When TaWCo6 (#123) is calculated with DFT-r2SCAN, the ρ(300 K) is 13.9 uOhm cm.

We ran DFT-PBEsol on TiV2Ir (F-43m) and found that its ρ(300 K) is 9.9 uOhm cm.

We ran DFT-PBEsol on CrB-type YSi (Cmcm) and found that its ρ(300 K) is 22.8 uOhm cm. In the lab, it shows a resistivity of 51 μΩ cm (293 K).

When MgAgPdZn (#216) is calculated with DFT-PBEsol, the ρ(300 K) is 5.6 uOhm cm.

When CrB-type zirconium monosilicide is calculated with DFT-r2SCAN, the ρ(300 K) is 13.2 uOhm cm. As measured, ZrSi (orthorhombic) has a resistivity of 49.4 μΩ cm.

We ran DFT-PBEsol on Rh2NiInB (#123) (remark: doubtful) and found that its ρ(300 K) is 24.1 uOhm cm.

We ran DFT-PBEsol on Hf4ZnGaN2 (P-6m2) and found that its ρ(300 K) is 40.9 uOhm cm.

We ran DFT-r2SCAN on AuInSn (#131) and found that its ρ(300 K) is 13.4 uOhm cm.